First-principles data

Pt2Mo-type VNi2 | TASK (remark: not checked against measurements) | AFS (sum of spin-up and spin-down) 45.3 Å⁻² | vF (Fermi-surface average) 4.30 ×10⁵ m/s | g(EF), electronic density of states per atom at the Fermi level 0.797 states/(eV atom)
beta-LiPb | HSE06 (remark: not checked against measurements; the lattice has imaginary phonons at 295 K in one or more functionals) | AFS (sum of spin-up and spin-down) 36.4 Å⁻² | vF (Fermi-surface average) 16.6 ×10⁵ m/s | g(EF), electronic density of states per atom at the Fermi level 0.306 states/(eV atom)
CaPd2P2 (I4/mmm) | r2SCAN + SOC (remark: not checked against measurements) | AFS (sum of spin-up and spin-down) 23.0 Å⁻² | vF (Fermi-surface average) 6.92 ×10⁵ m/s | g(EF), electronic density of states per atom at the Fermi level 0.350 states/(eV atom)
B2 ScAg (Pm-3m) | r2SCAN (remark: not checked against measurements) | AFS (sum of spin-up and spin-down) 31.0 Å⁻² | vF (Fermi-surface average) 5.85 ×10⁵ m/s | g(EF), electronic density of states per atom at the Fermi level 0.681 states/(eV atom)
hexagonal tungsten carbide | RPBE (remark: not checked against measurements) | AFS (sum of spin-up and spin-down) 11.3 Å⁻² | vF (Fermi-surface average) 5.32 ×10⁵ m/s | g(EF), electronic density of states per atom at the Fermi level 0.151 states/(eV atom)
MoPt2 (Immm) | PBEsol (remark: not checked against measurements; the lattice has imaginary phonons at 295 K in one or more functionals) | AFS (sum of spin-up and spin-down) 37.0 Å⁻² | vF (Fermi-surface average) 6.20 ×10⁵ m/s | g(EF), electronic density of states per atom at the Fermi level 0.614 states/(eV atom)
Li2PdIn (F-43m) | PBEsol (remark: not checked against measurements) | AFS (sum of spin-up and spin-down) 34.3 Å⁻² | vF (Fermi-surface average) 9.49 ×10⁵ m/s | g(EF), electronic density of states per atom at the Fermi level 0.368 states/(eV atom)
Li2AgAl (F-43m) | LAK (remark: not checked against measurements) | AFS (sum of spin-up and spin-down) 34.5 Å⁻² | vF (Fermi-surface average) 11.2 ×10⁵ m/s | g(EF), electronic density of states per atom at the Fermi level 0.303 states/(eV atom)
alpha-Rh2As | r2SCAN + SOC (remark: not checked against measurements) | AFS (sum of spin-up and spin-down) 29.4 Å⁻² | vF (Fermi-surface average) 8.32 ×10⁵ m/s | g(EF), electronic density of states per atom at the Fermi level 0.343 states/(eV atom)
hexagonal PtPb | LAK (remark: not checked against measurements) | AFS (sum of spin-up and spin-down) 29.8 Å⁻² | vF (Fermi-surface average) 9.71 ×10⁵ m/s | g(EF), electronic density of states per atom at the Fermi level 0.491 states/(eV atom)
CaCu5-type LaCu5 (P6/mmm) | HSE06 (remark: not checked against measurements) | AFS (sum of spin-up and spin-down) 30.2 Å⁻² | vF (Fermi-surface average) 6.23 ×10⁵ m/s | g(EF), electronic density of states per atom at the Fermi level 0.557 states/(eV atom)
LiRhAl2 (Fm-3m) | r2SCAN (remark: not checked against measurements) | AFS (sum of spin-up and spin-down) 36.5 Å⁻² | vF (Fermi-surface average) 9.24 ×10⁵ m/s | g(EF), electronic density of states per atom at the Fermi level 0.348 states/(eV atom)
φ-AgIn2 (I4/mcm) | HSE06 (remark: not checked against measurements) | AFS (sum of spin-up and spin-down) 32.4 Å⁻² | vF (Fermi-surface average) 14.5 ×10⁵ m/s | g(EF), electronic density of states per atom at the Fermi level 0.338 states/(eV atom)
Li2MgIn (Fm-3m) | r2SCAN + SOC (remark: not checked against measurements) | AFS (sum of spin-up and spin-down) 26.0 Å⁻² | vF (Fermi-surface average) 10.6 ×10⁵ m/s | g(EF), electronic density of states per atom at the Fermi level 0.287 states/(eV atom)
ScNi2In (Fm-3m) | PBEsol (remark: not checked against measurements) | AFS (sum of spin-up and spin-down) 33.7 Å⁻² | vF (Fermi-surface average) 5.25 ×10⁵ m/s | g(EF), electronic density of states per atom at the Fermi level 0.601 states/(eV atom)
CaCu2Si2 (I4/mmm) | r2SCAN (remark: not checked against measurements) | AFS (sum of spin-up and spin-down) 24.8 Å⁻² | vF (Fermi-surface average) 8.81 ×10⁵ m/s | g(EF), electronic density of states per atom at the Fermi level 0.287 states/(eV atom)